First-principles data

When SnH4 adsorbed on bare Cu(111) (coverage 1.14 per nm², reacted: split into SnH2 (on Cu) and 2 × H (on Cu), 2 Sn-H bonds opened) is calculated with r²SCAN+rVV10, the shortest bond from adsorbate Sn to surface Cu is 2.59 Å and the shortest bond from adsorbate H to surface Cu is 1.71 Å.